Calculated properties

Calculations on Sr3Al2O6 (tristrontium aluminate) in I4/mmm with r²SCAN yield a m_e* of 0.61 mₑ.

Calculations on AgTaF6 in P42/mcm with SG4 yield a computed lowest direct bandgap of 3.517 eV.